First-principles data

Hf5Al2C3 [R-3m] by SevenNet-l3i5 (machine-learned potential) → heat of formation -0.79 eV atom⁻¹
ordered Sn0.5Si0.5O2 [C2221] by DFT (PBE) → heat of formation -2.00 eV atom⁻¹
ordered TlSe0.75S0.25 [Fmm2] by DFT (PBEsol) → heat of formation -0.24 eV atom⁻¹
HfNbS4 [P2/m] by DFT-LDA (remark: doubtful: it includes the strain energy of another functional's geometry) → heat of formation -1.42 eV atom⁻¹
Na2PdC2 [P-3m1] by r²SCAN+rVV10 (remark: doubtful: it includes the strain energy of another functional's geometry) → heat of formation -0.04 eV atom⁻¹
ordered Cd0.75Hg0.25Se [Pm] by PBE+D3(BJ) (remark: doubtful: it includes the strain energy of another functional's geometry) → heat of formation -0.43 eV atom⁻¹
BiSbTe3 [P2/m] by PBE+D3(BJ) → heat of formation -0.17 eV atom⁻¹
vacancy-ordered double perovskite Rb2TeCl6 by SevenNet-l3i5 (machine-learned potential) → heat of formation -1.33 eV atom⁻¹ [experiment: formation enthalpy = -1237 kJ/mol, or -1.425 eV/atom (single crystal, 298 K)]
Pb2Mg4I11Br [Pm] by PBE+D3(BJ) → heat of formation -1.23 eV atom⁻¹
ZrTiSeS5 [Pm], sheet, 1 layer by PET-OMAD-S+D3(BJ) (machine-learned potential) → heat of formation -1.19 eV atom⁻¹
SeO3 [Pnma] by MACE-MPA-0+D3(BJ) (machine-learned potential) → heat of formation -0.31 eV atom⁻¹ [experiment: SeO3 (P-421c): formation enthalpy = -166.9 kJ/mol (298 K)]
TiGeSi [C2/c] by vdW-DF2 (remark: doubtful: it includes the strain energy of another functional's geometry) → heat of formation -0.01 eV atom⁻¹
ordered Hf0.75Zr0.25Se2 [P-3m1] by MACE-MPA-0+D3(BJ) (machine-learned potential) → heat of formation -1.37 eV atom⁻¹
Cd2Zn4S3Se3 [Cm] by PBEsol+D3(BJ) (remark: doubtful: it includes the strain energy of another functional's geometry) → heat of formation -0.64 eV atom⁻¹
ZrTaMo2Si8 [C222] by DFT (PBE) (remark: doubtful: it includes the strain energy of another functional's geometry) → heat of formation -0.42 eV atom⁻¹
ordered Ge0.875Si0.125 [C2/m] by r2SCAN meta-GGA (remark: doubtful: it includes the strain energy of another functional's geometry) → heat of formation 0.01 eV atom⁻¹
scheelite-type PbWO4 [I41/a] by DFT (PBE) → heat of formation -1.98 eV atom⁻¹ [experiment: formation enthalpy = -1121.3 kJ/mol (tetragonal, 298 K)]
ordered Cd0.5Mg0.125Zn0.375Te [I-4m2] by r2SCAN meta-GGA (remark: doubtful: it includes the strain energy of another functional's geometry) → heat of formation -0.61 eV atom⁻¹
Sn3Si2CGe4 [Imm2] by PET-OMat-S (machine-learned potential) → heat of formation 0.20 eV atom⁻¹
cubic SnO2 [Pa-3] by DFT (PBEsol) → heat of formation -1.68 eV atom⁻¹ [experiment: SnO2 (tetragonal, P42/mnm): formation enthalpy = -580.7 kJ/mol (298 K)]
Ru3IrO8 [P2/m] by DFT-LDA → heat of formation -1.34 eV atom⁻¹
ordered Cs0.5Rb0.5Cl [P-3m1] by PW91 (remark: doubtful: it includes the strain energy of another functional's geometry) → heat of formation -1.99 eV atom⁻¹
HfTiCu2Ge2 [I4mm] by PET-OMat-S (machine-learned potential) → heat of formation -0.44 eV atom⁻¹
Ta2VN3 [P-62m] by SevenNet-0 (machine-learned potential) → heat of formation -0.84 eV atom⁻¹
Ti4PdPt3Sn3Si [R3m] by AM05 (remark: doubtful: it includes the strain energy of another functional's geometry) → heat of formation -0.74 eV atom⁻¹
LiGaSeS [Cm] by r2SCAN meta-GGA (remark: doubtful: it includes the strain energy of another functional's geometry) → heat of formation -1.00 eV atom⁻¹
InScGa2Al2N6 [Cm] by r2SCAN meta-GGA (remark: doubtful: it includes the strain energy of another functional's geometry) → heat of formation -1.03 eV atom⁻¹
Cd2P3I [C2/c] by r2SCAN meta-GGA → heat of formation -0.36 eV atom⁻¹
ordered InP0.5Sb0.5 [P3m1] by DFT (PBE) → heat of formation -0.11 eV atom⁻¹
α-quartz SiO2 by MS2 (remark: doubtful: it includes the strain energy of another functional's geometry) → heat of formation -2.69 eV atom⁻¹ [experiment: formation enthalpy = -911 kJ/mol, or -3.15 eV/atom (α quartz, 298.15 K)]
ordered AlP0.2As0.8 [Cm] by PBEsol+D3 (remark: doubtful: it includes the strain energy of another functional's geometry) → heat of formation -0.47 eV atom⁻¹
ordered Hf0.5Zr1.5NbZn3 [Cmm2] by DFT (PBE) → heat of formation -0.09 eV atom⁻¹